Calculations on NbLaF₇ (space group No. 15) with r2SCAN+rVV10 yield a net moment of 0.00 μB per atom.

With r2SCAN, we obtain for AlGaBN₃ (space group No. 4) a net moment of 0.00 μB per atom.

Calculations on CuGaVO5 (space group Pnma) with r2SCANh yield a net moment of 0.00 μB per atom.

With r2SCAN, we obtain for SnAgSc (space group No. 216) a net moment of 0.00 μB per atom.

Calculations on Cu2MoO4 (space group R-3) with r2SCAN+U+rVV10 yield a net moment of 0.00 μB per atom.

With r2SCAN+rVV10, we obtain for C36N2S5 (space group C2) a net moment of 0.00 μB per atom.

With r2SCAN, we obtain for ZrAgO₃ (space group No. 7) a net moment of 0.00 μB per atom.

With r2SCAN+rVV10, we obtain for CrRuO5 (space group P21) a net moment of 0.00 μB per atom.

Calculations on VCuBiO₆ (space group No. 2) with r2SCAN+rVV10 (remark: the magnetic order is undecided) yield a net moment of 0.04 μB per atom.

With r2SCAN, we obtain for Zn₃Ag₂O₄ (space group No. 9) a net moment of 0.00 μB per atom.

Calculations on BiYLaSrSe₆ (space group No. 14) with r2SCAN yield a net moment of 0.00 μB per atom.

Calculations on TaN₂ (tantalum dinitride) (space group No. 164) with r2SCAN yield a net moment of 0.00 μB per atom.

With r2SCAN, we obtain for In₂N (space group No. 156) a net moment of 0.00 μB per atom.

With r2SCAN+rVV10, we obtain for MoSn₂O₇ (space group No. 1) a net moment of 0.00 μB per atom.

With rev-vdW-DF2, we obtain for CsRb2I2 (space group P4/nmm) a net moment of 0.00 μB per atom.

With r2SCAN, we obtain for BaCdInBi2 (space group R-3m) a net moment of 0.00 μB per atom.

With r2SCAN+rVV10, we obtain for Cu₃YSb₃ (space group No. 31) a net moment of 0.00 μB per atom.

Calculations on InSc₃Se₆ (space group No. 187) with r2SCAN+rVV10 yield a net moment of 0.00 μB per atom.

With r2SCAN, we obtain for Al₂InMn (space group No. 123) a net moment of 0.81 μB per atom.

Calculations on Li4O(O2) (space group Pm) with r2SCAN yield a net moment of 0.00 μB per atom.

With r2SCAN+rVV10, we obtain for YCF₇ (space group No. 14) a net moment of 0.00 μB per atom.

With r2SCAN+rVV10, we obtain for Sn₃Bi₂Te₂S₄ (space group No. 166) a net moment of 0.00 μB per atom.

With r2SCAN, we obtain for Zn3InGaN4 (space group C2) a net moment of 0.00 μB per atom.

With r2SCAN, we obtain for AgSc(TeO3)2 (space group P-3m1) a net moment of 0.00 μB per atom.